Simulation summary

- melt-quenched amorphous Si-Al-Ti-O (cation ratio Si:Al:Ti = 56:39:5): HSE06 (remark: a learned potential made the glass) theoretical gap with tail states 4.879 eV
- melt-quenched amorphous Si25.4Mg13.1O56.6N4.9: HSE06 (remark: a learned potential made the glass) theoretical gap with tail states 4.653 eV